Calculated properties

When a neutral Tc vacancy defect in B2 VTc (Tc-rich limit) is calculated with r²SCAN, the formation energy E_f is 3.35 eV.